Ga3AlSb3As (Amm2) by PBE => largest Sb–ligand distance in the first coordination shell 2.711 Å
ordered MoS0.5Te1.5 (P-6m2), P3m1-type order, 12% pairs of dissimilar atoms by PET-OMAD-S (machine-learned potential) (remark: doubtful: it includes the strain energy of another functional's geometry) => energy difference ΔE with respect to the P3m1 arrangement having 22% dissimilar-atom pairs 11.37 meV atom⁻¹